Relaxed structures from a DFT study of interstitial H in amorphous In-Sn-Zn oxide (In:Sn:Zn = 4:1:1)

They can include metastable forms and reference structures, such as a clean host or a free molecule. Learned potentials proposed many of the starting structures, and made any amorphous part.

A periodic cell (HIn40O90Sn10Zn10, charge +1), relaxed in r2SCAN:
151
Lattice="12.4698 0 0 0 12.4698 0 0 0 12.4698" pbc="T T T"
O 12.204 9.458 0.218
O 3.59 1.028 0.33
In 5.815 1.431 0.321
In 4.005 6.328 0.257
O 1.787 7.129 0.35
O 7.907 6.842 0.728
In 10.226 5.95 0.835
O 9.437 11.274 0.945
Zn 1.778 0.054 0.979
O 5.19 4.629 0.981
O 12.293 5.095 0.979
Sn 7.318 11.118 1.341
O 5.255 11.396 1.307
O 7.523 0.657 1.396
O 10.357 2.316 1.403
In 10.502 9.41 1.362
In 12.462 2.992 1.465
O 6.667 9.159 1.513
Sn 4.598 9.427 1.51
O 7.696 3.526 1.569
O 2.205 3.303 1.664
O 2.615 9.663 1.686
O 0.065 0.708 1.981
O 4.871 7.356 2.017
In 10.487 0.201 2.138
In 0.68 6.86 2.142
O 11.124 7.52 2.063
O 5.341 1.905 2.341
Sn 7.098 7.451 2.527
Zn 4.327 0.246 2.611
Sn 5.992 3.831 2.679
O 9.672 5.339 2.791
O 2.511 12.21 2.783
In 9.134 3.29 3.123
O 10.692 10.609 3.095
O 2.29 5.983 3.174
O 8.845 8.304 3.217
O 7.508 11.096 3.419
Sn 2.433 3.908 3.508
O 6.726 5.678 3.47
O 4.432 9.807 3.545
O 0.458 3.149 3.606
In 7.202 0.831 3.703
O 9.438 0.996 3.705
In 2.422 10.164 3.743
In 1.021 0.876 3.848
O 4.382 4.385 3.804
O 0.9 8.573 3.798
Sn 10.251 6.912 3.912
In 4.397 6.655 3.95
O 7.147 2.949 4.163
O 12.086 6.021 4.158
O 6.357 8.018 4.456
O 5.305 12.458 4.486
O 2.705 1.991 4.612
In 11.953 9.951 4.63
In 9.052 10.12 4.589
Zn 11.708 4.193 4.746
O 0.955 11.322 4.735
In 5.898 10.194 4.881
O 10.034 3.314 4.984
In 1.367 6.796 5.114
O 3.183 7.817 5.226
O 10.647 8.482 5.236
O 2.269 4.629 5.475
In 7.141 6.228 5.641
O 9.325 6.303 5.628
O 12.416 1.165 5.747
O 7.875 0.948 5.806
In 10.142 1.036 5.806
O 10.514 11.2 5.768
Sn 4.093 0.805 5.924
Zn 4.202 4.254 5.924
O 5.005 5.971 5.968
O 7.572 10.38 6.124
O 3.149 11.408 6.118
O 4.93 2.577 6.344
In 1.383 2.89 6.348
In 6.99 2.745 6.447
O 12.145 3.95 6.674
Zn 9.585 4.438 6.662
O 7.643 4.584 6.837
In 1.144 12.111 6.758
O 0.359 6.994 6.923
In 4.271 7.688 7.019
O 2.45 1.299 7.128
O 5.377 9.51 7.112
In 10.502 7.407 7.176
H 10.995 2.887 7.419
In 7.319 12.235 7.419
O 10.066 2.547 7.479
O 5.19 12.351 7.459
O 6.842 7.185 7.557
O 9.21 8.969 7.749
O 2.844 9.081 7.8
In 10.53 10.622 7.946
O 0.193 10.715 7.869
O 9.501 12.456 7.853
Sn 7.262 9.108 8.035
Sn 3.923 10.79 7.986
In 0.246 5.216 8.227
O 10.481 5.546 8.174
O 2.004 3.838 8.31
O 7.153 1.808 8.445
In 1.082 8.347 8.492
O 11.475 8.388 8.775
Zn 2.252 1.871 8.98
O 4.386 6.985 9.014
O 7.528 10.865 8.994
O 2.587 11.932 9.043
O 5.28 4.38 9.104
In 9.1 1.546 9.176
O 0.428 1.015 9.288
Sn 6.305 6.163 9.34
In 3.311 5.068 9.443
O 1.518 6.439 9.499
Zn 5.797 2.509 9.806
O 6.788 8.27 9.941
O 4.609 10.433 9.89
In 0.65 11.419 9.941
O 10.973 10.871 10.105
O 12.207 4.456 10.17
In 10.008 5.105 10.205
O 7.951 5.505 10.161
O 3.58 2.198 10.295
O 10.062 2.895 10.396
Zn 4.807 8.528 10.382
O 1.043 9.317 10.354
Zn 6.299 11.274 10.422
In 12.068 2.426 10.477
In 11.374 8.719 10.84
O 5.633 0.524 10.881
In 3.61 12.445 10.881
O 8.902 0.67 11.096
In 9.254 11.128 11.25
O 5.602 6.29 11.331
O 11.144 6.65 11.395
O 2.795 4.912 11.514
In 0.724 5.793 11.507
O 6.816 2.895 11.556
Zn 7.672 8.333 11.773
O 1.849 11.543 11.782
O 9.532 9.01 11.885
O 7.313 10.507 11.859
O 0.79 2.271 12.115
O 4.031 8.606 12.149
In 2.859 2.911 12.201
O 9.273 4.556 12.17
In 7.071 4.982 12.237
In 8.846 2.435 12.332
In 1.815 9.301 12.295

A periodic cell (HIn40O90Sn10Zn10, charge +1), relaxed in HSE06:
151
Lattice="12.4698 0 0 0 12.4698 0 0 0 12.4698" pbc="T T T"
O 12.207 9.464 0.203
O 3.561 1.023 0.312
In 5.82 1.442 0.316
In 4.022 6.329 0.254
O 1.768 7.129 0.353
O 7.903 6.848 0.734
In 10.233 5.958 0.836
Zn 1.782 0.041 0.972
O 5.245 4.688 0.987
O 12.284 5.102 0.974
O 9.434 11.289 0.978
O 5.243 11.359 1.325
O 10.351 2.319 1.41
In 10.532 9.423 1.36
Sn 7.298 11.102 1.362
O 7.46 0.627 1.461
In 12.455 3.004 1.477
O 6.658 9.146 1.525
Sn 4.591 9.408 1.525
O 7.709 3.519 1.567
O 2.199 3.325 1.659
O 2.618 9.672 1.666
O 0.056 0.708 1.994
O 4.856 7.353 2.033
In 0.669 6.84 2.139
O 11.12 7.528 2.068
In 10.49 0.209 2.153
O 5.262 1.973 2.263
Sn 7.094 7.436 2.531
Zn 4.332 0.269 2.6
Sn 5.999 3.832 2.664
O 9.69 5.343 2.783
O 2.51 12.214 2.78
In 9.123 3.303 3.122
O 10.689 10.59 3.1
O 2.261 5.975 3.184
O 8.826 8.274 3.254
O 7.509 11.063 3.432
Sn 2.437 3.908 3.502
O 6.752 5.665 3.471
O 0.469 3.153 3.596
O 4.404 9.792 3.562
In 7.231 0.795 3.725
O 9.452 0.98 3.723
In 2.401 10.182 3.701
In 1.029 0.878 3.843
O 4.383 4.402 3.779
O 0.907 8.585 3.806
Sn 10.243 6.908 3.917
In 4.394 6.652 3.961
O 7.133 2.904 4.131
O 12.073 6.031 4.169
O 6.334 7.997 4.445
O 5.303 0.006 4.468
O 2.707 1.983 4.604
In 11.95 9.95 4.628
In 9.054 10.097 4.599
Zn 11.72 4.187 4.746
O 0.952 11.316 4.726
In 5.898 10.161 4.865
O 10.034 3.328 4.963
In 1.352 6.801 5.11
O 3.175 7.762 5.25
O 10.66 8.476 5.237
O 2.276 4.604 5.462
In 7.139 6.223 5.645
O 9.319 6.32 5.633
O 12.422 1.156 5.728
O 7.881 0.936 5.815
In 10.15 1.014 5.805
O 10.503 11.187 5.771
Sn 4.095 0.798 5.918
Zn 4.213 4.25 5.9
O 5.019 5.969 5.973
O 7.557 10.354 6.111
O 3.142 11.424 6.135
O 4.937 2.564 6.324
In 1.394 2.89 6.343
In 6.987 2.722 6.437
Zn 9.587 4.437 6.648
O 12.157 3.934 6.681
In 1.149 12.114 6.737
O 7.647 4.553 6.787
O 0.378 6.981 6.935
In 4.262 7.682 7.024
O 2.448 1.303 7.117
O 5.371 9.489 7.117
In 10.501 7.417 7.181
O 10.081 2.515 7.45
H 10.997 2.876 7.386
In 7.316 12.22 7.413
O 5.194 12.332 7.431
O 6.86 7.174 7.571
O 9.207 8.976 7.757
O 2.837 9.085 7.803
O 0.175 10.781 7.882
O 9.487 12.442 7.87
Sn 7.257 9.098 8.034
In 10.528 10.625 7.961
Sn 3.924 10.787 7.987
In 0.254 5.208 8.223
O 10.488 5.557 8.168
O 2.016 3.854 8.31
O 7.162 1.802 8.442
In 1.096 8.321 8.51
O 11.488 8.412 8.76
Zn 2.257 1.874 8.974
O 4.385 6.978 9.006
O 7.486 10.855 8.97
O 2.606 11.937 9.049
O 5.283 4.398 9.12
In 9.103 1.545 9.168
O 0.441 1.03 9.34
Sn 6.302 6.176 9.35
In 3.316 5.064 9.458
O 1.519 6.429 9.507
Zn 5.82 2.533 9.81
O 6.792 8.272 9.942
O 4.609 10.427 9.882
In 0.66 11.425 9.934
O 10.967 10.875 10.12
O 12.206 4.473 10.166
In 10.007 5.126 10.195
O 7.951 5.519 10.157
O 3.568 2.203 10.308
O 10.059 2.918 10.359
Zn 4.806 8.528 10.387
O 1.039 9.317 10.351
Zn 6.298 11.262 10.433
In 12.058 2.451 10.476
In 11.372 8.733 10.832
O 5.625 0.513 10.909
In 3.604 12.457 10.881
O 8.948 0.701 11.111
O 5.602 6.292 11.321
In 9.285 11.163 11.301
O 11.142 6.664 11.388
O 2.801 4.913 11.525
In 0.722 5.799 11.506
O 6.831 2.9 11.566
Zn 7.696 8.347 11.774
O 1.848 11.532 11.769
O 9.551 9.034 11.904
O 7.342 10.533 11.876
O 0.753 2.314 12.123
In 2.823 2.901 12.199
O 9.28 4.579 12.16
In 7.078 4.999 12.233
O 4.033 8.587 12.164
In 8.869 2.476 12.319
In 1.81 9.293 12.288

A periodic cell (In40O90Sn10Zn10), relaxed in r2SCAN:
150
Lattice="12.4698 0 0 0 12.4698 0 0 0 12.4698" pbc="T T T"
O 12.261 9.408 0.228
In 3.935 6.286 0.326
O 3.6 1.006 0.381
In 5.805 1.401 0.362
O 1.81 7.102 0.365
O 7.88 6.871 0.656
In 10.177 5.948 0.81
O 9.485 11.306 0.943
O 5.258 4.65 0.988
O 12.27 5.096 0.973
Zn 1.799 12.464 1.029
O 5.276 11.433 1.326
O 7.55 0.667 1.39
O 10.391 2.332 1.363
In 10.554 9.438 1.355
Sn 7.345 11.136 1.351
In 0.018 2.99 1.452
O 6.661 9.193 1.502
Sn 4.591 9.466 1.502
O 2.236 3.349 1.635
O 7.756 3.461 1.59
O 2.6 9.678 1.71
O 0.088 0.707 2.007
O 4.867 7.376 2.003
O 11.096 7.521 2.048
In 10.503 0.229 2.146
In 0.659 6.86 2.146
O 5.407 1.899 2.417
Sn 7.088 7.473 2.467
Zn 4.337 0.241 2.664
Sn 6.081 3.85 2.677
O 9.7 5.321 2.769
O 2.522 12.2 2.825
In 9.189 3.262 3.115
O 10.703 10.6 3.105
O 2.304 5.978 3.168
O 8.823 8.275 3.244
O 6.811 5.699 3.429
O 7.519 11.108 3.419
Sn 2.499 3.881 3.504
O 4.444 9.835 3.539
O 0.53 3.132 3.577
In 7.18 0.876 3.708
O 9.434 1.004 3.705
O 4.439 4.409 3.763
O 0.883 8.576 3.807
In 2.43 10.144 3.784
In 1.041 0.877 3.885
In 4.384 6.69 3.923
Sn 10.24 6.893 3.905
O 12.116 6.059 4.106
O 7.238 3.027 4.222
O 6.334 8.033 4.403
O 5.3 12.433 4.501
O 2.752 1.991 4.604
Zn 11.812 4.229 4.642
In 9.056 10.149 4.585
In 11.947 9.941 4.661
O 0.952 11.32 4.763
O 10.203 3.275 4.901
In 5.914 10.209 4.885
In 1.391 6.792 5.112
O 3.173 7.884 5.18
O 10.628 8.442 5.242
O 2.335 4.611 5.472
In 7.185 6.278 5.536
O 9.361 6.165 5.632
O 7.813 0.87 5.758
In 10.104 1.16 5.843
O 12.442 1.204 5.793
O 10.526 11.186 5.765
Zn 4.324 4.228 5.873
O 5.015 6.013 5.895
Sn 4.138 0.823 5.957
O 7.595 10.364 6.133
O 3.154 11.416 6.147
O 5.074 2.563 6.284
In 1.363 2.932 6.384
In 7.196 2.759 6.547
O 12.146 4.1 6.614
Zn 9.997 4.362 6.68
In 1.173 12.125 6.785
O 0.4 7.016 6.918
O 7.223 4.752 7.035
In 4.291 7.724 6.956
O 2.478 1.339 7.128
O 5.405 9.524 7.115
In 10.495 7.438 7.185
O 9.316 2.683 7.271
O 6.999 7.281 7.427
In 7.306 12.241 7.413
O 5.179 12.334 7.491
O 9.597 0.102 7.826
O 2.875 9.044 7.811
O 9.277 9.032 7.793
O 0.204 10.7 7.865
In 10.54 10.712 7.929
Sn 3.94 10.763 8.017
Sn 7.313 9.143 8.083
O 10.501 5.598 8.196
O 1.988 3.842 8.348
In 0.284 5.261 8.251
O 7.034 1.701 8.502
In 1.1 8.364 8.498
Sn 6.428 5.705 8.681
O 4.597 6.763 8.791
O 11.518 8.29 8.821
Zn 2.253 1.861 8.986
O 7.607 10.939 9
O 2.583 11.908 9.049
In 9.025 1.646 9.129
O 5.205 4.149 9.138
O 0.424 1.017 9.28
In 3.354 5.091 9.484
O 1.587 6.464 9.528
Zn 5.702 2.316 9.852
O 4.614 10.347 9.901
In 0.653 11.429 9.948
O 7.837 5.492 10.029
O 6.906 8.409 9.955
O 10.99 10.882 10.099
O 12.211 4.486 10.164
In 9.964 5.146 10.182
O 3.564 2.065 10.324
O 10.059 2.977 10.3
In 12.043 2.449 10.436
O 1.054 9.338 10.354
Zn 6.289 11.161 10.416
Zn 5.024 8.234 10.485
In 11.395 8.724 10.845
O 5.644 0.438 10.94
In 3.629 12.353 10.915
O 8.985 0.755 11.078
In 9.281 11.203 11.243
O 5.378 6.378 11.316
O 11.114 6.644 11.401
O 2.759 4.846 11.522
In 0.72 5.775 11.519
O 6.757 2.89 11.573
Zn 7.751 8.377 11.722
O 1.845 11.542 11.805
O 9.585 9.062 11.897
O 7.373 10.559 11.875
In 6.929 5.066 12.039
O 0.755 2.273 12.086
O 9.153 4.612 12.102
O 4.027 8.713 12.14
In 2.829 2.845 12.18
In 8.801 2.483 12.34
In 1.872 9.291 12.278

A periodic cell (In40O90Sn10Zn10), relaxed in HSE06:
150
Lattice="12.4698 0 0 0 12.4698 0 0 0 12.4698" pbc="T T T"
O 12.273 9.404 0.211
In 3.941 6.283 0.326
O 3.603 1.011 0.378
In 5.816 1.411 0.363
O 1.808 7.09 0.371
O 7.879 6.88 0.662
In 10.181 5.954 0.807
O 5.3 4.685 0.989
O 12.264 5.099 0.963
O 9.495 11.318 0.972
Zn 1.79 12.461 1.018
O 5.269 11.4 1.343
O 7.514 0.64 1.427
O 10.388 2.338 1.37
In 10.593 9.447 1.354
Sn 7.329 11.124 1.366
In 0.01 2.999 1.46
O 6.653 9.183 1.511
Sn 4.584 9.452 1.517
O 2.233 3.354 1.636
O 7.769 3.444 1.598
O 2.601 9.689 1.691
O 0.071 0.706 2.021
O 4.849 7.371 2.013
In 0.65 6.827 2.142
O 11.097 7.523 2.051
In 10.497 0.241 2.162
O 5.393 1.928 2.387
Sn 7.087 7.465 2.471
Zn 4.33 0.258 2.645
Sn 6.091 3.855 2.667
O 9.721 5.32 2.76
O 2.51 12.207 2.814
In 9.184 3.272 3.121
O 10.698 10.575 3.111
O 2.28 5.965 3.18
O 8.81 8.245 3.282
O 6.829 5.695 3.426
O 7.519 11.091 3.422
Sn 2.5 3.875 3.501
O 0.534 3.135 3.565
O 4.413 9.818 3.555
In 7.176 0.872 3.709
O 9.435 1.001 3.718
O 4.437 4.417 3.736
In 2.404 10.168 3.74
O 0.892 8.587 3.819
In 1.04 0.882 3.881
In 4.377 6.685 3.929
Sn 10.236 6.883 3.909
O 12.109 6.061 4.111
O 7.229 3.012 4.206
O 6.318 8.021 4.388
O 5.291 12.439 4.488
O 2.752 1.978 4.59
Zn 11.825 4.221 4.649
In 9.053 10.133 4.587
In 11.941 9.933 4.662
O 0.941 11.319 4.749
O 10.203 3.281 4.893
In 5.91 10.194 4.862
In 1.376 6.801 5.108
O 3.17 7.827 5.207
O 10.654 8.412 5.246
O 2.34 4.579 5.459
In 7.18 6.283 5.537
O 9.349 6.168 5.63
O 7.803 0.874 5.757
In 10.092 1.185 5.841
O 12.44 1.205 5.776
Zn 4.332 4.221 5.845
O 10.517 11.143 5.768
O 5.03 6.01 5.886
Sn 4.132 0.814 5.951
O 7.577 10.348 6.111
O 3.141 11.428 6.165
O 5.07 2.547 6.272
In 1.368 2.932 6.385
In 7.183 2.749 6.552
O 12.156 4.091 6.622
Zn 9.995 4.369 6.683
In 1.168 12.129 6.757
O 0.431 6.998 6.934
O 7.2 4.741 7.023
In 4.29 7.716 6.962
O 2.468 1.339 7.114
O 5.402 9.508 7.125
In 10.497 7.452 7.193
O 9.3 2.688 7.26
O 7.009 7.272 7.438
In 7.296 12.233 7.391
O 5.178 12.319 7.464
O 9.604 0.113 7.81
O 2.88 9.042 7.826
O 9.272 9.039 7.794
In 10.533 10.722 7.933
O 0.188 10.762 7.875
Sn 3.941 10.761 8.021
Sn 7.308 9.137 8.083
O 10.509 5.616 8.197
O 1.995 3.848 8.348
In 0.293 5.253 8.251
O 7.044 1.686 8.502
In 1.12 8.335 8.519
Sn 6.423 5.685 8.663
O 4.6 6.722 8.766
O 11.535 8.319 8.807
Zn 2.255 1.846 8.981
O 7.581 10.939 8.961
In 9.03 1.642 9.117
O 2.601 11.914 9.059
O 5.212 4.144 9.158
O 0.429 1.029 9.327
In 3.36 5.073 9.492
O 1.59 6.451 9.539
Zn 5.718 2.313 9.863
O 4.622 10.361 9.896
In 0.662 11.433 9.936
O 7.827 5.499 10.014
O 6.915 8.44 9.966
O 10.985 10.89 10.107
O 12.214 4.495 10.163
In 9.961 5.156 10.173
O 3.547 2.062 10.339
O 10.061 2.993 10.265
In 12.036 2.467 10.441
O 1.056 9.341 10.351
Zn 6.307 11.164 10.416
Zn 5.041 8.244 10.504
In 11.396 8.735 10.834
In 3.631 12.361 10.918
O 5.641 0.438 10.96
O 9.02 0.784 11.087
O 5.365 6.385 11.316
In 9.32 11.24 11.296
O 11.11 6.651 11.392
O 2.764 4.838 11.526
In 0.723 5.775 11.516
O 6.768 2.896 11.589
Zn 7.783 8.401 11.726
O 1.85 11.542 11.793
O 9.612 9.085 11.915
O 7.407 10.59 11.888
In 6.926 5.087 12.021
O 0.73 2.3 12.098
O 9.152 4.631 12.091
In 2.803 2.835 12.182
O 4.025 8.716 12.156
In 8.812 2.516 12.336
In 1.877 9.286 12.269

A periodic cell (HIn40O90Sn10Zn10, charge +1), relaxed in r2SCAN:
151
Lattice="12.4698 0 0 0 12.4698 0 0 0 12.4698" pbc="T T T"
O 3.494 0.93 0.197
O 1.701 7.201 0.331
O 12.038 9.44 0.25
In 5.696 1.228 0.418
O 7.72 6.712 0.517
In 10.235 5.746 0.75
In 3.629 6.093 0.676
O 12.308 5.009 0.919
O 9.451 11.23 0.945
Zn 1.738 0.157 1.02
O 5.213 4.657 0.959
Sn 7.355 11.164 1.339
O 7.601 0.713 1.411
O 10.365 2.278 1.409
In 0.017 2.917 1.399
In 10.326 9.281 1.378
O 5.294 11.598 1.417
O 6.591 9.271 1.469
O 2.295 3.127 1.592
O 7.726 3.521 1.564
Sn 4.549 9.6 1.553
O 2.549 9.463 1.848
O 4.818 7.48 1.921
O 0.047 0.699 2.031
O 11.088 7.398 1.979
In 0.641 6.829 2.138
In 10.496 0.134 2.179
Sn 7.044 7.491 2.312
O 5.37 1.894 2.42
Sn 6.064 3.838 2.672
O 9.699 5.246 2.716
O 2.496 5.89 2.723
Zn 4.306 0.249 2.844
O 2.496 12.203 2.805
O 8.852 8.255 2.993
In 9.185 3.223 3.115
O 10.67 10.54 3.098
O 6.738 5.738 3.34
Sn 2.52 3.841 3.402
O 7.517 11.123 3.427
O 0.561 3.105 3.502
O 4.422 9.989 3.556
In 7.182 0.884 3.736
O 9.434 0.952 3.739
O 4.436 4.356 3.747
In 4.409 6.721 3.837
Sn 10.218 6.831 3.831
O 0.834 8.502 3.834
In 1.038 0.87 3.892
In 2.397 10.087 3.854
O 12.154 6.016 4.055
O 7.245 3.066 4.216
O 6.396 8.084 4.287
O 5.313 0.027 4.574
Zn 11.887 4.172 4.617
In 9.061 10.152 4.572
O 2.746 2.011 4.676
In 11.921 9.884 4.651
O 0.923 11.284 4.766
O 10.25 3.252 4.879
In 5.945 10.179 4.859
In 1.362 6.795 5.142
O 3.154 7.881 5.114
O 10.527 8.389 5.166
O 2.284 4.726 5.276
O 9.32 6.098 5.547
In 7.17 6.236 5.484
O 5.037 6.05 5.729
O 7.783 0.972 5.781
In 10.105 1.214 5.842
O 12.447 1.223 5.776
O 10.56 11.093 5.796
Zn 4.276 4.305 5.851
Sn 4.149 0.887 6.01
O 7.609 10.416 6.127
O 3.108 11.465 6.181
O 5.037 2.664 6.39
In 1.483 2.973 6.415
In 7.177 2.851 6.621
O 12.225 4.084 6.575
Zn 10.095 4.349 6.647
In 1.105 12.168 6.77
O 0.388 7.11 6.913
In 4.291 7.671 6.929
O 5.359 9.538 6.974
O 2.502 1.329 7.206
O 7.132 4.829 7.218
In 10.486 7.448 7.169
O 9.278 2.737 7.256
O 6.966 7.377 7.253
In 7.328 12.281 7.379
O 5.198 12.361 7.497
O 9.624 0.118 7.769
O 9.247 9.015 7.789
O 2.933 9.008 7.878
O 0.25 10.738 7.924
In 10.552 10.681 7.946
Sn 7.271 9.198 7.965
Sn 3.94 10.779 7.952
O 2.169 4.098 8.099
O 10.611 5.599 8.103
In 0.392 5.314 8.184
O 4.595 6.333 8.484
O 7.028 1.734 8.576
In 1.117 8.388 8.566
Sn 6.634 6.046 8.821
O 11.506 8.359 8.799
O 7.663 10.931 8.946
Zn 2.598 1.475 9.13
In 9.066 1.64 9.107
O 0.601 0.992 9.252
O 2.729 11.888 9.263
O 1.603 6.506 9.544
In 3.427 4.954 9.562
O 6.685 8.188 9.744
O 4.845 10.357 9.7
Zn 5.729 2.194 9.973
O 8.296 6.152 9.982
In 0.625 11.439 9.994
O 3.753 2.708 10.073
O 10.195 2.971 10.121
O 12.329 4.476 10.088
In 10.108 5.101 10.108
O 10.956 10.883 10.093
In 12.147 2.438 10.322
O 5.788 4.942 10.32
Zn 6.396 11.431 10.278
O 1.02 9.35 10.428
Zn 4.95 8.685 10.646
In 11.335 8.717 10.838
O 5.393 0.426 10.912
O 9.088 0.733 11.038
H 5.064 6.292 11.029
Zn 8.032 7.746 11.212
In 9.246 11.143 11.24
In 3.673 11.704 11.223
O 11.12 6.604 11.392
In 0.734 5.831 11.451
O 4.564 7.017 11.475
O 2.693 4.839 11.603
O 6.763 2.653 11.659
O 9.427 8.971 11.78
O 7.285 10.82 11.838
O 1.63 11.522 11.915
O 0.765 2.187 12.036
O 9.156 4.438 11.998
In 2.827 2.8 12.064
In 6.972 4.784 12.144
O 3.944 9.724 12.089
In 8.77 2.287 12.43
In 1.648 9.379 12.448

A periodic cell (HIn40O90Sn10Zn10, charge +1), relaxed in HSE06:
151
Lattice="12.4698 0 0 0 12.4698 0 0 0 12.4698" pbc="T T T"
In 8.745 2.282 0.004
O 3.48 0.932 0.169
O 12.034 9.446 0.235
O 1.688 7.198 0.338
In 5.679 1.201 0.42
O 7.714 6.713 0.514
In 10.239 5.736 0.734
In 3.63 6.096 0.674
O 12.299 5.001 0.914
Zn 1.728 0.163 1.007
O 5.217 4.677 0.966
O 9.457 11.24 0.988
O 7.582 0.707 1.448
O 10.343 2.279 1.448
In 0.001 2.914 1.411
In 10.345 9.279 1.383
Sn 7.354 11.163 1.364
O 5.299 11.588 1.435
O 6.59 9.274 1.478
O 2.286 3.11 1.596
O 7.725 3.542 1.559
Sn 4.551 9.599 1.556
O 2.552 9.503 1.815
O 4.809 7.487 1.926
O 0.03 0.701 2.044
O 11.098 7.396 1.977
In 0.631 6.774 2.13
In 10.493 0.135 2.223
Sn 7.046 7.486 2.307
O 5.342 1.916 2.382
Sn 6.054 3.834 2.659
O 9.718 5.248 2.696
O 2.492 5.869 2.695
Zn 4.3 0.274 2.845
O 2.484 12.225 2.8
O 8.852 8.234 2.989
In 9.171 3.247 3.122
O 10.671 10.518 3.112
O 6.731 5.737 3.327
Sn 2.519 3.839 3.392
O 7.518 11.113 3.439
O 0.563 3.111 3.492
O 4.397 9.974 3.565
O 4.43 4.352 3.732
In 7.181 0.878 3.758
O 9.434 0.931 3.781
In 4.429 6.705 3.839
Sn 10.215 6.827 3.82
In 2.37 10.148 3.79
In 1.03 0.889 3.892
O 0.869 8.528 3.859
O 12.16 6.028 4.054
O 7.237 3.044 4.176
O 6.39 8.072 4.269
O 5.298 0.043 4.569
Zn 11.901 4.175 4.626
In 9.068 10.15 4.583
O 2.738 2.009 4.676
In 11.927 9.868 4.657
In 5.939 10.141 4.846
O 0.909 11.298 4.751
O 10.249 3.269 4.865
In 1.359 6.806 5.145
O 3.176 7.793 5.14
O 10.547 8.357 5.161
O 2.278 4.713 5.256
O 9.3 6.094 5.515
In 7.175 6.231 5.486
O 5.072 6.029 5.725
O 7.75 0.989 5.799
O 12.433 1.221 5.765
In 10.091 1.262 5.847
Zn 4.277 4.297 5.827
O 10.566 11.027 5.812
Sn 4.14 0.879 6.015
O 7.595 10.397 6.109
O 3.093 11.478 6.2
O 5.031 2.651 6.385
In 1.497 2.984 6.413
O 12.235 4.071 6.579
Zn 10.08 4.361 6.647
In 7.152 2.845 6.669
In 1.099 12.177 6.747
O 0.411 7.103 6.925
In 4.301 7.643 6.938
O 5.353 9.518 6.969
O 2.49 1.337 7.199
O 9.254 2.742 7.238
O 7.142 4.824 7.237
In 10.505 7.471 7.175
O 6.968 7.373 7.253
In 7.31 12.27 7.366
O 5.188 12.347 7.484
O 9.621 0.128 7.752
O 9.25 9.021 7.789
O 2.936 8.995 7.875
O 0.234 10.798 7.934
Sn 3.936 10.766 7.946
Sn 7.273 9.19 7.953
In 10.546 10.694 7.952
O 2.173 4.117 8.092
O 10.632 5.621 8.082
In 0.394 5.309 8.179
O 4.613 6.299 8.485
O 7.035 1.715 8.596
In 1.135 8.368 8.583
Sn 6.659 6.053 8.828
O 11.525 8.382 8.796
O 7.628 10.926 8.91
Zn 2.597 1.471 9.128
In 9.07 1.636 9.101
O 0.615 1.008 9.313
O 2.738 11.882 9.26
O 1.604 6.499 9.549
In 3.407 4.965 9.565
O 6.686 8.194 9.734
O 4.826 10.342 9.693
O 8.354 6.207 9.925
Zn 5.724 2.159 10.002
O 10.224 3.008 9.998
In 0.63 11.444 9.986
O 3.75 2.719 10.082
O 12.339 4.491 10.089
In 10.118 5.115 10.089
O 10.949 10.895 10.098
In 12.138 2.459 10.331
Zn 6.392 11.372 10.295
O 5.86 4.988 10.353
O 1.017 9.353 10.424
Zn 4.935 8.665 10.636
In 11.327 8.728 10.831
O 5.394 0.388 10.928
H 5.073 6.283 11.038
O 9.169 0.784 11.061
Zn 8.056 7.748 11.203
In 3.664 11.689 11.214
In 9.296 11.191 11.3
In 0.735 5.835 11.449
O 11.123 6.607 11.39
O 4.529 6.993 11.452
O 2.688 4.836 11.605
O 6.749 2.632 11.689
O 9.44 8.993 11.793
O 7.338 10.88 11.86
O 1.629 11.511 11.907
O 0.737 2.216 12.05
O 9.164 4.425 11.975
In 2.804 2.802 12.066
O 3.965 9.726 12.093
In 6.978 4.774 12.17
In 1.636 9.374 12.439
